Computed values

| crystal | case | functional | remark | solution energy E_sol with respect to α-alumina and monoclinic HfO2 [eV per Al] |
|---|---|---|---|---|
| freestanding (-111)-oriented monoclinic HfO2 (P21/c) thin film with a thickness of 6 cation layers | 2 H2O adsorbed on each face and 2 Al for Hf with 1 V_O, all per 44 Å² cell, dopants mid-slab | r2SCAN+rVV10 | not checked against measurements | 1.584 |